Computed values

r2SCAN run on ordered Hf0.5Zr0.5Ta2 (F-43m) finished: heat of formation = 0.10 eV atom⁻¹